Simulation summary

Compound & Case & Method & Remark & ΔE_sub [eV] \\
\hline
2H-AlN & C_N defect, 1 in 18 & revPBE & doubtful: it includes the strain energy of another functional's geometry & 4.4 \\